DFT results

Q: What does r2SCAN+U give for Li2EuGeSeS3 [Cm]?
A: The TN is 5.2 K, the mean-field transition temperature TMF is 7.1 K, the TCW is -7.9 K, the magnon energy bandwidth is 0.55 meV, the max. magnon speed is 0.35 km/s and the velocity of the slowest spin waves is 0.22 km/s.

Q: What does r2SCAN give for Heusler Fe2TiSn?
A: The TN is 256 K, the mean-field transition temperature TMF is 536 K and the magnon energy bandwidth is 535 meV.

Task: estimate the r2SCAN result for VSbSe [C2/m].
Answer: TN 192 K, mean-field transition temperature TMF 394 K, TCW 143 K and max. magnon speed 40 km/s

Q: What does r2SCAN give for CrIr2Zn2 [I4/mmm] (remark: With all its spins parallel, the crystal lies 64 meV per spin above this order in r2SCAN, which is far more than in the model. So its spins don't follow the model, and none of these values can be relied on)?
A: The TN is 183 K, the mean-field transition temperature TMF is 315 K, the TCW is 142 K, the magnon energy bandwidth is 123 meV and the max. magnon speed is 15 km/s.

Task: estimate the r2SCAN result for MnAlW2O8 [P-1].
Answer: TN 97 K and velocity of the slowest spin waves 1.4 km/s

Q: What does r2SCAN give for Ti4NbNi [P4/mmm]?
A: The TN is 35 K, the mean-field transition temperature TMF is 41 K, the TCW is -34 K and the magnon energy bandwidth is 75 meV.

Q: What does r2SCAN give for Mg14NiVO16 [Pmmm]?
A: The TN is 92 K and the velocity of the slowest spin waves is 1.4 km/s.

Q: What does r2SCAN give for YFe2P2 [I4/mmm] (remark: The state that began with all its spins parallel has lost its moments, and lies 7.1 meV per spin above this order in r2SCAN, which is far less than parallel spins do in the model. So its spins don't follow the model, and none of these values can be relied on)?
A: The TN is 411 K and the max. magnon speed is 150 km/s.

Q: What does r2SCAN give for Fe2HfSn [Fm-3m]?
A: The TN is 363 K, the mean-field transition temperature TMF is 584 K, the TCW is -124 K, the magnon energy bandwidth is 530 meV, the max. magnon speed is 71 km/s and the velocity of the slowest spin waves is 50 km/s.

Q: What does r2SCAN give for Hf2FePd [P4/mmm]?
A: The TN is 380 K and the max. magnon speed is 30 km/s.

Q: What does r2SCAN give for KCoO2 [P4/nmm]?
A: The TN is 235 K, the mean-field transition temperature TMF is 570 K, the TCW is -605 K, the magnon energy bandwidth is 81 meV and the max. magnon speed is 32 km/s.

Q: What does r2SCAN give for Sc4MnAl3 [Pmmm]?
A: The TN is 469 K.

Q: What does r2SCAN give for Ag3RuO4 [P4122]?
A: The TN is 105 K, the mean-field transition temperature TMF is 159 K, the TCW is -34 K, the magnon energy bandwidth is 44 meV and the max. magnon speed is 8.7 km/s.

Task: estimate the r2SCAN result for FeAuO3 [C2/m].
Answer: TN 97 K, mean-field transition temperature TMF 207 K, TCW -348 K, magnon energy bandwidth 27 meV, max. magnon speed 13 km/s and velocity of the slowest spin waves 2.8 km/s

Q: What does r2SCAN give for ZrCrP [P4/nmm]?
A: The TN is 1110 K, the mean-field transition temperature TMF is 2130 K, the TCW is -1170 K, the magnon energy bandwidth is 536 meV and the max. magnon speed is 120 km/s.

Task: estimate the r2SCAN result for BaMnBiF [P4/nmm].
Answer: TN 179 K, mean-field transition temperature TMF 704 K, magnon energy bandwidth 79 meV and max. magnon speed 23 km/s

Task: estimate the r2SCAN result for ZrTi2Pd3 [P4/mmm].
Answer: TN 112 K and mean-field transition temperature TMF 294 K

Q: What does r2SCAN give for Y2MgCo2 [Immm]?
A: The TN is 226 K, the TCW is 93 K, the magnon energy bandwidth is 525 meV, the max. magnon speed is 90 km/s and the velocity of the slowest spin waves is 36 km/s.

Task: estimate the r2SCAN result for CrRh [Pmma].
Answer: TN 754 K

Q: What does r2SCAN give for Bi2NiGaO6 [R3]?
A: The TN is 46 K, the mean-field transition temperature TMF is 61 K, the TCW is -78 K, the magnon energy bandwidth is 22 meV, the max. magnon speed is 14 km/s and the velocity of the slowest spin waves is 9.4 km/s.

Q: What does r2SCAN give for Ti2ZnIn [P4/mmm]?
A: The TN is 277 K and the TCW is 274 K.

Task: estimate the r2SCAN+rVV10 result for C5H6NO7V3 [P2_1].
Answer: TN 22 K

Q: What does r2SCAN give for xieite (iron chromite)?
A: The TN is 157 K, the mean-field transition temperature TMF is 257 K, the TCW is -17 K, the magnon energy bandwidth is 59 meV, the max. magnon speed is 8.8 km/s and the velocity of the slowest spin waves is 2.3 km/s.
Experimentally, FeCr2O4 (spinel, Fd-3m) has a Curie-Weiss temperature of -400 K.

Task: estimate the r2SCAN result for Mg2MoO4 [P4122].
Answer: TN 79 K